Calculated properties

compound & space group & functional & result \\
\hline
Zn$_2$AgIr & Fm$\bar{3}$m, No. 225 & DFT (r2SCAN) & interband ε2 (0.5 eV) 41; interband ε2 (0.75 eV) 19; interband ε2 (1 eV) 19; interband ε2 (1.25 eV) 17; interband ε2 (1.5 eV) 13; interband ε2 (2 eV) 14 \\
Mn$_2$CuS$_4$ & Fd$\bar{3}$m, No. 227 & DFT (r2SCAN) & interband ε2 (0.5 eV) 31; interband ε2 (0.75 eV) 19; interband ε2 (1 eV) 13; interband ε2 (1.25 eV) 15; interband ε2 (1.5 eV) 11; interband ε2 (2 eV) 10 \\
InSb$_4$Te$_7$ & P$\bar{3}$m1, No. 164 & r2SCAN+rVV10 & interband ε2 (0.5 eV) 12; interband ε2 (0.75 eV) 31; interband ε2 (1 eV) 43; interband ε2 (1.25 eV) 42; interband ε2 (1.5 eV) 45; interband ε2 (2 eV) 43 \\
Al$_2$HfSc & P4/mmm, No. 123 & DFT (r2SCAN) & interband ε2 (3 eV) 12; interband ε2 (5 eV) 8.4 \\
CuIrCoTa & F$\bar{4}$3m, No. 216 & DFT (r2SCAN) & interband ε2 (0.5 eV) 62; interband ε2 (0.75 eV) 45; interband ε2 (1 eV) 33; interband ε2 (1.25 eV) 29; interband ε2 (1.5 eV) 30; interband ε2 (2 eV) 22 \\
ZnRuCrNb & F$\bar{4}$3m, No. 216 & DFT (r2SCAN) & interband ε2 (3 eV) 36; interband ε2 (5 eV) 8.4 \\
Ti4Nb2Mo & P-1 & DFT (r2SCAN) & interband ε2 (0.5 eV) 124; interband ε2 (0.75 eV) 78; interband ε2 (1 eV) 53; interband ε2 (1.25 eV) 39; interband ε2 (1.5 eV) 30; interband ε2 (2 eV) 21 \\
RhTcNaP$_2$ & I$\bar{4}$m2, No. 119 & DFT (r2SCAN) & interband ε2 (3 eV) 10; interband ε2 (5 eV) 10 \\
SrAg2Sb2 & P4/nmm & r2SCAN+rVV10 & interband ε2 (3 eV) 16; interband ε2 (5 eV) 5.9 \\
BiSn$_2$Sr$_2$ & P4/mbm, No. 127 & r2SCAN+rVV10 & interband ε2 (0.5 eV) 18; interband ε2 (0.75 eV) 17; interband ε2 (1 eV) 22; interband ε2 (1.25 eV) 29; interband ε2 (1.5 eV) 32; interband ε2 (2 eV) 20 \\
InPt$_2$Ba$_2$ & C2/c, No. 15 & DFT (r2SCAN) & interband ε2 (3 eV) 7.8; interband ε2 (5 eV) 5.7 \\
Y4GaSnN & Cmcm & DFT (r2SCAN) & interband ε2 (0.5 eV) 21; interband ε2 (0.75 eV) 27; interband ε2 (1 eV) 26; interband ε2 (1.25 eV) 23; interband ε2 (1.5 eV) 24; interband ε2 (2 eV) 14 \\